{"compound": "ordered Ba0.5Sr0.5Zr0.5Ti0.5O3", "space_group": "F-43m", "method": "PBE", "mh* (harmonic average over directions) [mₑ]": 1.230}
{"compound": "Zr2InC MAX phase", "space_group": "P63/mmc", "system": "neutral Zr-on-In antisite defect, simulation box of 32 atoms", "method": "r²SCAN", "average outward displacement of the defect's nearest neighbors [Å]": 0.005, "maximum change in position of a host atom [Å]": 0.051}